Task: estimate the r²SCAN result for Sr2Ir3AgGa4 in #115.
Answer: shortest Ir–Ga bond length 2.50 Å, shortest Ag–Ga bond length 2.56 Å and shortest Sr–Ga bond length 3.33 Å

Task: estimate the r²SCAN result for Na4Mn3TiS8 in #166.
Answer: shortest Ti–S bond length 2.46 Å, shortest Mn–S bond length 2.47 Å and shortest Na–S bond length 2.81 Å

Q: What does r²SCAN give for BaPd5Ga3 in #63?
A: The shortest Pd–Ga bond length is 2.44 Å and the shortest Ba–Ga bond length is 3.48 Å.

Task: estimate the r²SCAN result for KAlPH in #186.
Answer: shortest Al–H bond length 1.66 Å, shortest Al–P bond length 2.39 Å and shortest K–H bond length 2.59 Å